Calculated properties

## one Ne atom on free-standing graphene with a divacancy whose 4 rim atoms are replaced by O, at the transition state for passing through
r²SCAN+rVV10 results
mean in-plane outward displacement of the nearest O atoms from the guest (pore widening): 0.13 angstrom